Calculated properties

indium gallium zinc oxide InGaZnO$_{4}$ (space group P2/m, #10), osmium-for-gallium substitution, ordered cations, spin moment of 2 μB in the +1 charge state and 3 μB in the 0 charge state / HISS (remark: a lower electronic state was found; such values missed their lab check) / emission FWHM at 0 K for hole capture in charge state 0: 0.54 eV
WO$_{2}$Cl$_{2}$/W(110) adsorption system / r2SCAN+rVV10//rev-vdW-DF2 (remark: the same calculation in rev-vdW-DF2 missed its lab check; a pose with a barely broken bond is lower; some starts fell apart, so it may be short-lived) / binding energy to the surface (negative if bound): -4.62 eV / ΔE$_{form}$ (ref. W(s), HCl(g), H$_{2}$O(g), H$_{2}$(g)): -5.18 eV
a single F adatom on Ru(0001) / r2SCAN+rVV10 (remark: this method missed its lab check on barriers; the program warned about an electronic state) / ΔE$_{hop}$, easy direction: 0.093 eV
unsupported (100) nanosheet comprising 6 cationic layers of m-ZrO$_{2}$ (P21/c), 2 O removed per 28 Å² of each surface, with 2 F added in place of each / HSE06 on r2SCAN+rVV10 geometries (remark: not checked against measurements; the k-mesh can miss a band edge) / electron affinity measured from the bulk E$_{C}$ to the mean of the two surface vacuum levels: 3.23 eV
dehydrated amorphous SiO$_{2}$ with strained, exposed Si sites and 1.4 free OH/nm², C atom (in CH3; bonded to 3 H, and to Si of the surface) of reacted GaMe3 (split into C2H6Ga (on O) and CH3 (on Si)), adsorbate coverage of 0.69 per nm² / PBEsol ΔSCF on r2SCAN+rVV10 geometries (remark: not checked against measurements; one small patch, and a learned potential made the glass; the surface is metastable, as it has a lower form; other products may be lower) / C 1s core-electron binding energy shift (ΔCEBE) from C attached to 3 H and one Ga in gaseous Me3Ga: 0.62 eV
monoclinic HfO$_{2}$ (space group P2$_{1}$/c, #14), magnesium-for-hafnium substitution, M$_{tot}$ = 0 μ_B at q = 0, M$_{tot}$ = 1 μ_B at q = -1 / r²SCAN (remark: one charge is never the lowest (negative U); one vibration describes it poorly; such values missed their lab check) / effective phonon energy at charge 0, 0/-1 configuration coordinate: 74 meV / dimensionless Huang–Rhys coupling constant S for the defect relaxing in charge state -1 from its charge 0 geometry: 120 / effective phonon energy at charge -1, 0/-1 configuration coordinate: 32 meV
amorphous In-Ga-O with In:Ga = 1:5, O atom (bonded to 3 Ga; 3.24 Å from the defect) at interstitial H (charge +1; as a hydroxyl; nearest metals Ga at 2.4 Å, Ga at 2.6 Å, In at 2.7 Å, Ga at 2.9 Å and Ga at 3.6 Å) / LAK on r2SCAN geometries (remark: such values missed their lab check; a learned potential made the glass) / ¹⁷O QCC (C_Q): 4.01 MHz
a free-standing (110) film of 8 cation layers cut from rutile (P42/mnm) TiO2, bare / LDA on r2SCAN+rVV10 geometries (remark: not checked against measurements; these methods wrongly put other TiO2 phases below rutile) / total energy minus that of the bulk rutile (P42/mnm) phase: 123.6 meV per cation
gas-phase reaction Zr(OMe)3(OEt) → Zr(OH)(OMe)3 + C2H4 / ωB97M-V//PBE0-D3(BJ) (remark: not checked against measurements) / ΔrH(298 K): 60.8 kJ mol⁻¹ / free energy change ΔG for the reaction at 298 K, 1 bar: 10 kJ mol⁻¹ / free energy change ΔG for the reaction at 500 K, 1 bar: -26 kJ mol⁻¹ / free energy change ΔG for the reaction at 700 K, 1 bar: -62 kJ mol⁻¹
gas-phase conversion of Al(C$_{2}$H$_{5}$)$_{3}$ to Al(C$_{2}$H$_{5}$)$_{2}$(CH$_{3}$O) via protonolysis by CH$_{3}$OH with release of C$_{2}$H$_{6}$ / transition-state theory with Eckart tunneling on ωB97M-V//ωB97X-D3(BJ) (remark: this method missed its lab check on rates; overstated, as the saddle lies below the reactants) / log10 per-collision reaction probability (HPL, 100 °C): -2.6 / log10 per-collision reaction probability (HPL, 200 °C): -3.2 / log10 per-collision reaction probability (HPL, 300 °C): -3.5 / log10 per-collision reaction probability (HPL, 400 °C): -3.7
gas-phase reaction In(NMe2)2(OH) → In(NMe2)2 + OH / a collision-limit estimate on CCSD(T)//PBE0-D3(BJ) (remark: not checked against measurements; the program warned about an electronic state) / log10 of an upper bound on the high-pressure rate constant in s⁻¹ at 200 °C: -22.3 / log10 of an upper bound on the high-pressure rate constant in s⁻¹ at 300 °C: -15.3 / log10 of an upper bound on the high-pressure rate constant in s⁻¹ at 400 °C: -10.4
(111) intrinsic stacking fault in a random fcc Cu$_{0.75}$Zn$_{0.25}$ alloy, no segregation / r²SCAN (remark: this method missed its lab check) / stacking-fault energy γ$_{SF}$: -5.9 mJ/m²
gas-phase reaction TaCl4(NEtMe) → TaHCl4 + MeN=CHMe / CCSD(T)//PBE0-D3(BJ) (remark: not checked against measurements; the saddle lies below the separated products) / single-step barrier height in enthalpy at 298 K: 158.5 kJ mol⁻¹
Ruddlesden-Popper Sr5Ti4O13, (001) film at -2% biaxial strain, space group Ccce / r2SCAN+rVV10 (remark: not checked against measurements) / calculated band gap: 2.42 eV
the gas-phase ion-pair formation e⁻ + GaMe3(PH3) → GaMe3⁻ + PH3⁺ + e⁻ / ωB97M-V//ωB97X-D3(BJ) (remark: not checked against measurements) / thermochemical threshold E$_{th}$(0 K): 10.29 eV
shorted FeCAP made of (001)-oriented Pca21 Hf$_{0.5}$Zr$_{0.5}$O$_{2}$ and Rh(110) electrodes, film thickness 8 cation planes, chemically ordered alloy, face-centered cubic rhodium strained in-plane to match the film, atomically sharp interfaces, single-domain state, P measured from cubic fluorite / LDA on r2SCAN+rVV10 geometries (remark: the same calculation in HSE06 missed its lab check) / Schottky barrier for electrons Φ$_{Bn}$ (P away from the contact): 2.04 eV / electron barrier height for polarization directed toward the interface: 2.13 eV / hole Schottky barrier height with polarization pointing away from the interface: 1.95 eV / φ$_{Bp}$ at the interface where P points from the film into the electrode: 1.85 eV
intermetallic Hg$_{3}$Tl (space group Pm-3m, #221), structure optimized with r2SCAN / r2SCAN + Boltzmann transport with a constant mean free path (remark: this method missed its lab check) / low-field Hall coefficient R$_{0}$ at T = 295 K: -6.17 ×10⁻¹⁰ m³/C
gaseous GaH3(NH3), name: amminetrihydridogallium / B2GP-PLYP-D3(BJ)//ωB97X-D3(BJ) (remark: not checked against measurements) / vertical ionization energy: 9.95 eV / IE_ad (cation made up of loosely associated fragments): 8.55 eV
Cl-passivated Si(110), neutral Ge atom on Si's site, A = 1.25 nm² per surface cell / r2SCAN+rVV10 (remark: includes the strain of a crowded layer) / average length of the bonds to the host lattice formed by germanium in the topmost atomic plane: 2.37 angstrom / average Ge–host bond length for Ge in the second atomic layer: 2.38 angstrom / d$_{mean}$ of the Ge–host bonds, Ge in the 3rd atomic layer: 2.38 angstrom / mean length of the Ge atom's bonds to the host (in the fourth atomic layer): 2.39 Å / mean Ge-host bond distance (Ge in the 6th atomic layer): 2.39 angstrom
gadolinium-doped wurtzite GaN (25% of cation sites), no applied stress, one SQS realization with cell contents Ga$_{36}$Gd$_{12}$N$_{48}$, uniformly poled (one domain) / r2SCAN+rVV10 / clamped-ion piezoelectric constant e33: -0.87 C m⁻² / relaxed-ion minus clamped-ion piezoelectric constant e33: 2.30 C m⁻² / clamped-ion component C33 of the elastic tensor: 361 GPa
the gas-phase dissociation WCl3Br2 → WCl2Br2 + Cl / B2GP-PLYP-D3(BJ)//ωB97X-D3(BJ) (remark: not checked against measurements) / bond dissociation energy D_0: 2.85 eV
amorphous In-Ga oxide (In:Ga = 3:1), In atom (bonded to 5 O and 1 H; to 6 O without the defect; 2.25 Å from the defect) at an O vacancy holding one H (charge -1; as H on metal; the missing O was bonded to 3 In and 1 Ga; nearest metals Ga at 1.6 Å, In at 2.3 Å, In at 2.6 Å, In at 3.0 Å and In at 3.6 Å) / HSE06 on r2SCAN geometries (remark: such values missed their lab check, which had only other elements; a learned potential made the glass; it may ionize in a larger cell; metals trap two of the electrons, and in HSE06 such forms are almost never as stable as charge +1) / ¹¹⁵In NQCC (C_Q): -313 MHz
gadolinium and tantalum co-doped tetragonal-phase Hf$_{0.5}$Zr$_{0.5}$O$_{2}$ (P42/nmc), at 12.5% and 12.5% of cation sites, respectively, zero pressure, one Hf$_{12}$Zr$_{12}$Gd$_{4}$Ta$_{4}$O$_{64}$ SQS / HSE06 (remark: the same calculation in r2SCAN+rVV10 missed its lab check; the tetragonal cell is distorted, and is tetragonal only on average) / ⟨ε^S⟩, static relative permittivity: 46.0 / ε$_{min}$^S (static, smallest principal value): 23.4 / middle principal static relative permittivity at fixed strain: 43.5 / highest principal component of the static clamped-strain permittivity: 71.1
TaO(OH)$_{2}$–OTaO(OH)$_{2}$ + H$_{3}$O⁺(aq) (Ta–O acid hydrolysis, Ta$_{2}$O$_{5}$ cluster model), 1 M etchant, +6 explicit H2O, hydrolytic cleavage / r2SCAN-D4/SMD//B3LYP-D4 (remark: this method missed its lab check; includes the metal's uptake of water; the metal may hold too few waters; forms with a further bridge, which can be much lower, were left out) / ΔG of the reactant complex vs. separated reactants (25 °C): -107.0 kJ mol⁻¹ / ΔG$_{TS}$ relative to the free reactants for Ta–O bond scission at 25 °C: -14.9 kJ mol⁻¹ / ΔG of the product complex vs. separated reactants (25 °C): -61.0 kJ mol⁻¹
rock salt GaN with Y on 16.7% of the cation sites, stress-free, one quasi-random Ga40Y8N48 cell / LDA (remark: not checked against measurements) / lattice parameter a: 4.382 angstrom
MgO (space group Fm-3m), Li on Mg's site next to a vacancy of Mg, in its lowest form at each charge / HSE06 (remark: the pair may not be bound; the supercell may bias an open shell's anisotropy; not checked against measurements) / P$_{min}$ (q = -2, E$_{F}$ at VBM), lowest principal value of the elastic dipole tensor P$_{ij}$ (P > 0 for expansion): 3.0 eV / intermediate principal component of the defect elastic dipole in charge state -2, Fermi energy at the valence-band maximum, positive for a defect that expands the host: 5.3 eV / P$_{1}$ in the -2 charge state for E$_{F}$ = E$_{v}$ (elastic dipole principal values ordered P$_{1}$ ≥ P$_{2}$ ≥ P$_{3}$, positive for dilatation of the crystal): 6.7 eV
a-Si$_{3}$N$_{4}$ with 4.3 NH$_{2}$/nm² and 4.3 NH/nm², O atom (bonded to Ru, and to N of the surface) of intact adsorbed RuO4, adsorbate coverage of 0.86 per nm² / r2SCAN on r2SCAN+rVV10 geometries (remark: one small patch, and a learned potential made the glass; the surface is metastable, as it has a lower form; a bond of the surface opens) / net Bader charge of the oxygen atom in the ground state: -0.58 e
Zn-substituted anatase TiO$_{2}$ with 1 Zn on the Ti sublattice and 1 vacancy on the O sublattice per 16 f.u., most stable configuration found, fully relaxed, Pm symmetry, ideal anatase axes, a ≤ b / PBEsol on r2SCAN+rVV10 geometries (remark: this method missed its lab check) / optical relative permittivity parallel to a: 6.56 / ε^∞_bb: 6.14 / high-frequency dielectric constant along c: 5.97
pristine Cu(111), ordered monolayer of the carboxylic acid C13H23F3O2 (R-COOH → RCOO* + ½ H2, R = 12,12,12-trifluorododecyl) / r2SCAN+rVV10 on rev-vdW-DF2 geometries (remark: this kind of calculation missed its lab check) / packing density with the lowest energy per molecule among 3.04, 3.64 and 4.55: 4.55 molecules/nm²
t-phase Hf$_{0.5}$Zr$_{0.5}$O$_{2}$ (P42/nmc) with 3.12% Ca (cation-site basis) and 1.56% compensating O vacancies (O-site basis), zero pressure, one Zr$_{16}$Hf$_{15}$CaO$_{63}$ SQS / r²SCAN (remark: the same calculation in r2SCAN+rVV10 missed its lab check) / relative energy with respect to the ferroelectric Pca2_1 phase: 39.1 meV per formula unit
InAs (F-43m) with S on 6.25% of the As sites (1.1×10²¹ cm⁻³), periodic array of neutral dopants, at the undoped r2SCAN+rVV10 lattice, no spin-orbit coupling / HSE06 on r2SCAN geometries (remark: not checked against measurements; the sampled k-points may miss some valleys) / E$_{F}$ − E$_{C}$: 1.500 eV
a-In–Ga–Zn–O with cation ratio In:Ga:Zn = 1:3:6, O atom (bonded to 2 Ga and 2 Zn; 3.24 Å from the defect) at interstitial H (charge -1; as a hydroxyl; nearest metals Zn at 2.5 Å, Zn at 2.5 Å, Zn at 2.6 Å, Zn at 2.8 Å and Zn at 3.0 Å) / r²SCAN (remark: such values missed their lab check; a learned potential made the glass; it may ionize in a larger cell; metals trap two of the electrons, and in HSE06 such forms are almost never as stable as charge +1) / ¹⁷O QCC (C_Q): 4.21 MHz / electric field gradient asymmetry parameter: 0.36